Calculated properties

compound  space group  method  result
monoclinic Mg2Si2As3P  C2, no. 5  r²SCAN  max. principal κ_L (300 K, BTE, r2SCAN) 18.34 W/m·K
rhombohedral K3Ag3P2  R-3m, no. 166  TASK  computed direct–fundamental bandgap difference (TASK) 0.00 eV